Q: What does r2SCAN give for ScAlSn (space group Cmcm)?
A: The mass density is 5.08 g cm⁻³, the energy of cohesion is 4.04 eV/atom and the density of states at the Fermi level is 0.508 per eV per atom.

Task: estimate the r2SCAN+rVV10 result for NaLaO$_2$ (space group I4$_1$/amd).
Answer: mass density 4.96 g cm⁻³, energy above the convex hull of competing phases -63 meV per atom and energy of cohesion 5.69 eV/atom

Task: estimate the r2SCAN result for YbAg2Si2 (space group I4/mmm).
Answer: mass density 8.02 g cm⁻³, energy above the convex hull of competing phases -4 meV per atom, energy of cohesion 3.78 eV/atom and density of states at the Fermi level 0.46 per eV per atom

Q: What does r2SCAN give for CuReN2 (space group P63/mmc) (no spin)?
A: The mass density is 10.79 g cm⁻³ and the energy of cohesion is 5.42 eV/atom.

Task: estimate the r2SCAN+D4 result for Hg$_3$Br$_2$ (space group C2/m).
Answer: mass density 8.29 g cm⁻³ and energy above the convex hull of competing phases 20 meV per atom

Task: estimate the r2SCAN+rVV10 result for HgIO$_3$ (space group P$\bar{1}$).
Answer: mass density 7.00 g cm⁻³, energy above the convex hull of competing phases 70 meV per atom and energy of cohesion 2.48 eV/atom

Task: estimate the r2SCAN+rVV10 result for Li$_2$La$_2$Ge$_2$I$_3$ (space group P$\bar{3}$m1).
Answer: mass density 5.36 g cm⁻³, energy of cohesion 3.88 eV/atom and density of states at the Fermi level 0.198 per eV per atom

Q: What does rev-vdW-DF2 give for NbMoSe$_4$ (space group Pm)?
A: The mass density is 6.70 g cm⁻³, the energy above the convex hull of competing phases is 8 meV per atom and the density of states at the Fermi level is 0.56 per eV per atom.